Calculated properties

formula; symmetry; case; functional; remark; result
Bi1 Ca2 Se6 Ti1; R-3; -; PBEsol; -; calculated E_gap 0.0 eV
Fe2CrCSn; P4/mmm; -; LDA; -; "density of states N(E) averaged over approximately EF ± 0.2 eV 0.744 states/eV per atom; spin polarization near the Fermi level -32.33 %; max. atomic spin moment ms 1.554 μB"
Eu3 Se2 Sn2 Te3; C2/m; using the Cd₃Sn₂Se₂Te₃ cell parameters; PBEsol; -; net magnetic moment μ 2.1 μB/atom
Hf3V; Cmcm; -; PBEsol; -; density of states N(E) averaged over approximately EF ± 0.2 eV 1.205 states/eV per atom
Pd7 Sn3; C2/m; (001)-plane biaxial strain: +2%; r²SCAN; -; "density of states N(E) averaged over approximately EF ± 0.2 eV 0.407 states/eV per atom; strain energy per atom 6.417 meV atom⁻¹; average of the two in-plane principal stresses (tension taken as positive) 3.207 GPa"
ilmenite-type ZnSiO3; R-3; +3.6% uniaxial strain along [0001], other dimensions held; PBEsol; -; "strain energy per atom 9.895 meV atom⁻¹; applied uniaxial stress (σ > 0 for tension) 9.617 GPa"
Cu2 Te3 Zr1; P2₁/m; -; r²SCAN+D3(BJ); -; density of states N(E) averaged over approximately EF ± 0.4 eV 0.133 states/eV per atom
MnP-type MoAs; -; (001)-plane biaxial strain: -1%; PBEsol; -; atomic volume 16 Å³/atom
S1 Se1; P1; (001)-plane biaxial strain: +2%; r²SCAN+D3(BJ); doubtful: it relaxed to a cell whose proportions differ from the given one's by over 8%; "hole effective mass (harmonic mean over directions) 0.621 mₑ; strain energy per atom 0.851 meV atom⁻¹; average of the two in-plane principal stresses (tension taken as positive) 0.342 GPa"
Ba1 Cd1 Na1 Sb1; P4/nmm; -; r²SCAN+SOC; -; density of states N(E) averaged over approximately EF ± 0.4 eV 0.455 states/eV per atom
BaAg2AlSe4; I-42m; -; r²SCAN; -; "ρ 5.545 g/cm^3; average nearest-neighbor distance ⟨dNN⟩ 2.581 angstrom; length of lattice vector a 7.129 angstrom; length of lattice vector c 8.200 angstrom; mean Al-site bond distance (CN = 4) 2.390 angstrom"
LiLa2AuO2S2; P-4m2; -; PBEsol; -; "ρ 6.910 g/cm^3; average nearest-neighbor distance ⟨dNN⟩ 2.442 angstrom; length of lattice vector a 4.012 angstrom; length of lattice vector c 8.625 angstrom; mean S-site bond distance (CN = 4) 2.531 angstrom"
Cd2 S3 Se2 Zn3; R3m; under uniaxial strain of +2.4% in the [0001] direction; Stillinger-Weber (force field); -; atomic volume 23 Å³/atom
Al3 As2 Ga3 N4; P3m1; -; MACE-MPA-0 (machine-learned potential); -; E_form -0.6 eV per atom
LaIrSbO6; P312; -; SCAN; doubtful: it includes the strain energy of another functional's geometry; E_form -2.0 eV per atom
S3 Se7 Sn3 Ta2; P3m1; -; r²SCAN+rVV10; -; "length of lattice vector a 3.659 angstrom; length of lattice vector c 30.77 angstrom; ρ 6.363 g/cm^3; average nearest-neighbor distance ⟨dNN⟩ 2.621 angstrom"
Al1 In4 P4 Sb1; Imm2; (001)-plane biaxial strain: +3%, cell clamped out of plane; r²SCAN; -; "strong-absorption onset (α = 10 μm⁻¹) 2.013 eV; reflectance at 589 nm 34.58 %; n(589 nm) 3.770; n(193 nm) 1.164; k at 193 nm 2.369"
As2 Cu3 O8; P-1; ε = -2.25% along [100], all other strain components zero; PBEsol; not the ground state; "density of states N(E) averaged over approximately EF ± 0.4 eV 0.269 states/eV per atom; spin polarization near the Fermi level 10.68 %; max. atomic spin moment ms 0.535 μB; strain energy per atom 2.708 meV atom⁻¹; applied uniaxial stress (σ > 0 for tension) -3.276 GPa"
Bi1 Hf1 Mg1; P4/nmm; -; LAK; -; atomic volume 25 Å³/atom
Ca2IrGaO6; C2/m; +1.5% biaxial strain in the (010) plane, other dimensions held; HSE06; -; net magnetic moment μ 0.2 μB/atom
Cd1 O2 S12 Sn4 Sr4 Zn1; P-4; using the Sr₄ZnCdGe₄O₂S₁₂ cell parameters; r²SCAN; -; "arithmetic mean of the Voigt and Reuss shear moduli 20.43 GPa; VRH Young's modulus 55.18 GPa; C11 90.16 GPa; C12 51.87 GPa; C13 40.81 GPa"
Cd1 Te3 Zn2; Cmc2₁; -; r²SCAN; -; hole effective mass (harmonic mean over directions) 0.267 mₑ
TiPtS2Se2; P-3m1; -; r²SCAN+rVV10; -; "length of lattice vector a 3.573 angstrom; length of lattice vector c 11.31 angstrom; ρ 6.178 g/cm^3; average nearest-neighbor distance ⟨dNN⟩ 2.473 angstrom; smallest first-neighbour distance of platinum 2.485 angstrom; longest center-to-vertex distance in the Pt coordination polyhedron 2.485 angstrom"
Fe1 In1 Mn1 V1; F-43m; using the VMnFeAl cell parameters; WC; -; "density of states N(E) averaged over approximately EF ± 0.2 eV 0.683 states/eV per atom; mean Fermi speed 1.989 10⁵ m/s; spin polarization near the Fermi level -73.13 %; max. atomic spin moment ms 0.729 μB"
La2PbI2; R-3m; -0.5% biaxial strain in the (001) plane; GW (G₀W₀@r²SCAN); -; "calculated Eg (direct) 0.843 eV; median energy of optical transitions 2.301 eV"
Cu1 In1 O6 Sn2; R3; -; MACE-MPA-0 (machine-learned potential); -; bulk modulus B0 113 GPa
stannite Cu₂CdGeTe₄; -; ε = +2% along [001], all other strain components zero; HSE06; -; calculated E_gap 0.6 eV
Co2 Cr1 N1 Pd1; P4/mmm; under uniaxial strain of +1.6% in the [001] direction; r²SCAN; -; "length of lattice vector a 3.779 angstrom; ρ 8.445 g/cm^3; average nearest-neighbor distance ⟨dNN⟩ 2.068 angstrom; ⟨ε⊥⟩ -0.434 %"
Ni8 Zr1; I4/mmm; -; PET-OMat-S (machine-learned potential); -; "C44 104.7 GPa; Poisson's ratio (Voigt–Reuss–Hill average) 0.323; aggregate compressional wave velocity VP 5.675 km/s; polycrystalline shear wave velocity 2.900 km/s; elastic-constant Debye temperature TD 425.0 K"
C4H6O2; Fdd2; -; r²SCAN+D3(BJ); -; "length of lattice vector b 27.03 angstrom; ρ 1.323 g/cm^3; average nearest-neighbor distance ⟨dNN⟩ 1.079 angstrom"
Bi4 Mg1 Pd3 Sr2; P-4m2; -; mBEEF; doubtful; density of states N(E) averaged over approximately EF ± 0.2 eV 0.317 states/eV per atom
S2 Se4 Ta2 W1; P3m1; -; PET-OMat-S (machine-learned potential); doubtful: it includes the strain energy of another functional's geometry; E_form -0.8 eV per atom